Compound	Space group	Method	Remark	Formation energy [eV per atom]
GaY3O	#221	r2SCAN	-	-1.55
AlZnCa	#74	SCAN+rVV10	-	-0.34
AlInBaGe2	#156	rMS-RPBEl	-	-0.34
AlGaY2	#225	HSE06	-	-0.56
CaBa	#194	HSE06	doubtful: it includes the strain energy of another functional's geometry	0.06
SnAl2CaO6	#146	SevenNet-0 (machine-learned potential)	-	-2.59
PbRu2Cr	#166	SevenNet-l3i5 (machine-learned potential)	-	0.27
LaYAl2In2	P-3m1	HSE06	doubtful: it includes the strain energy of another functional's geometry	-0.57
In2HgCu2SeS4	#8	HSE06	-	-0.54
AuAg2K3Cl6	#12	BEEF-vdW	doubtful: it relaxed to a cell whose proportions differ from the given one's by over 8%	-1.32
ZrTi4S5Se5	#156	MS-PBEl	doubtful: it includes the strain energy of another functional's geometry	-1.24
CdZn3MgTe5	#1	PBEsol	-	-0.47